First-principles data

Rb5AuI4 (space group I4/mmm), +1.5% biaxial strain in the (001) plane, other dimensions held; AM05; strain-induced change in total energy: 1.445 meV per atom; mean biaxial stress (tension positive): 0.312 GPa